| compound | symmetry | experimental value | method | remark | highest-frequency Γ mode without LO–TO splitting [1/cm] |
|---|---|---|---|---|---|
| La₃In₅O₁₂ | Ia-3d | - | r2SCAN0 | without LO-TO splitting | 689 |
| Ag₂InBSe₄ | I-4 | - | r2SCANh | without LO-TO splitting | 544 |
| KLuO2 | R-3m | - | HSE06 | without LO-TO splitting | 501 |
| NaGdTi₂O₆ | Pmc2₁ | - | r2SCAN+U | without LO-TO splitting | 819 |
| ScV2O6 | Cm | - | r2SCAN+U | without LO-TO splitting | 882 |
| Al₄SnS₈ | R3m | - | HSEsol | without LO-TO splitting | 473 |
| V₂SiO₄ | Fd-3m | - | r2SCAN+U | without LO-TO splitting | 860 |
| Magnéli phase tetravanadium heptoxide | - | - | r2SCAN+U | without LO-TO splitting | 717 |
| chalcopyrite silver indium sulfide | I-42d | - | r2SCANh | without LO-TO splitting | 333 |
| Zn₃PBr₃ | Pm | - | HSEsol | without LO-TO splitting | 409 |
| SrCa₂(PO₄)₂ | R-3 | - | HSE06 | without LO-TO splitting | 1086 |
| Y₂W₂O₇ | C2/m | - | r2SCAN+U | without LO-TO splitting | 788 |
| In₃GaO₆ | Ia-3 | - | r²SCAN | without LO-TO splitting | 641 |
| Ca₃In₂O₆ | Pmc2₁ | - | r²SCAN | without LO-TO splitting | 619 |
| chalcopyrite AgAlSe2 | I-42d | - | HSEsol | without LO-TO splitting | 369 |
| ZnGa₂GeN₄ | I-42m | - | r²SCAN | without LO-TO splitting | 734 |
| InCrTeO₆ | P-31c | - | r²SCAN | without LO-TO splitting | 739 |
| BaBi₂O₆ | P-31m | - | r²SCAN | without LO-TO splitting | 574 |
| NaNbO(P2O7) | P21/c | - | r²SCAN | without LO-TO splitting | 1290 |
| HgSc₂O₄ | C2/m | - | r2SCANh | without LO-TO splitting | 699 |
| NaCa₃MgFeSi₄O₁₄ | P1 | - | r2SCAN+U | without LO-TO splitting | 1038 |
| CaTiF₅ | C2/c | - | r2SCAN+U | without LO-TO splitting | 597 |
| Sr3Mg2O5 | Immm | - | r²SCAN | without LO-TO splitting | 585 |
| Li₁₂ZnNb₁₄O₄₂ | P1 | - | r²SCAN | without LO-TO splitting | 901 |
| K₂CoV₂O₇ | P-42₁m | - | r2SCAN+U | without LO-TO splitting | 936 |
| Li4CoMn3(PO4)4 | Pm | - | r2SCAN+U | without LO-TO splitting | 1131 |
| Hg₂Nb₂O₇ pyrochlore | - | - | r2SCANh | without LO-TO splitting | 891 |
| ScInSe2 | R-3m | - | r²SCAN | without LO-TO splitting | 270 |
| Co₂Ge₃O₈ | Pmn2₁ | - | r²SCAN | without LO-TO splitting | 738 |
| pyrochlore lanthanum hafnate | Fd-3m | highest zone-centre phonon 755 cm⁻¹ (pyrochlore, powder, highest Raman-active mode, F2g, Raman spectroscopy) | HSEsol | without LO-TO splitting | 775 |
| CrP2O7 | P21 | - | r2SCAN+U | without LO-TO splitting | 1232 |
| NdAgTe₂ | P-42₁m | - | r2SCANh | without LO-TO splitting | 150 |